ScAsS3 in Pnma was studied in r2SCAN+rVV10, where its shear modulus equals 22 GPa and its Young's modulus equals 48 GPa.
Within r2SCAN+rVV10, RbLiNb₂Se₄ in No. 164 is found to have a volume of 20.8 Å³ per atom.
LiNi₈O₉ in No. 148 was studied in r2SCAN meta-GGA, where its net magnetic moment equals 0.00 μB per atom.
B₂O₃NH₃ in No. 146 was studied in HSE06 hybrid DFT, where its calculated least direct gap equals 6.72 eV.
LaDyZn₂Ga₂ in No. 156 was studied in DFT (PBEsol), where its bulk modulus equals 77 GPa.
Within r2SCAN meta-GGA, the (102) surface plane of MnGa₂SnN₄ in No. 121 is found to have an ionization potential of 4.65 eV.
β-NaFeO2-type LiGaS₂ was studied in Meep, on r2SCAN with the gap of HSE06, where its wire-grid extinction ratio at 193 nm equals 41.1 dB and its wire-grid transmittance at 193 nm equals 18 %.
Within r2SCAN meta-GGA, CaCu₂ in No. 194 is found to have a ratio of the second-greatest to the greatest of the three principal plasma energies of 0.92, a share of sunlight that a flat surface absorbs of 29 %, a transmittance of daylight through a film 10 nm thick of 42 %, a plasmonic quality −ε1/ε2 at 800 nm of 1.20, a reflectance at 800 nm of 76 % and a contrast of the reflectance between polarisations at 800 nm of 1 points.